Calculated properties

Li3AuO3 (P42/mnm) / HSE06 / calculated lowest direct bandgap 3.81 eV
clinopyroxene CaMgGe2O6 / HSE06 / calculated lowest direct bandgap 5.29 eV
potassium silver bismuth sulfide (KAgBi2S4) (No. 36) / HSE06 / calculated lowest direct bandgap 1.64 eV
strontium lutetium oxide (SrLu2O4) (No. 63) / r2SCAN / calculated lowest direct bandgap 3.57 eV
NaAl(CO3)2 (No. 148) / HSE06 / calculated lowest direct bandgap 7.45 eV
sodium lithium yttrium phosphide (NaLi2YP2) (No. 164) / PBEsol / calculated lowest direct bandgap 1.29 eV
LuTaO4 (P4/nbm) / r2SCANh / calculated lowest direct bandgap 5.60 eV / crystal density 10.02 g/cc [expt.: LuTaO4 (phase not stated): density = 9.75 g/cm³]
chalcopyrite TlAgTe2 / HSE06 / calculated lowest direct bandgap 0.07 eV